Simulation summary

Compound & System & Functional & Remark & Spin-up minus spin-down electron count in the atom's Voronoi cell [electrons] \\
\hline
Si-I & substitutional Au atom, charge 0, spin 1/2, about C1 symmetry, nucleus: Si with 4 Si at 2.35 to 2.36 Å, 7.79 Å from the atom with the most spin & DD-PBE0 on HSE06 geometries & not the lowest state that a search found; the ground state is unsure & 0.030 \\